Simulation summary

With MS2, we obtain for Li2Cd5 (space group P4/mbm) (on the lattice of Li2Sn5) (remark: doubtful) a density of electronic states g(E) within roughly 0.4 eV on either side of the Fermi level of 0.348 states/eV per atom.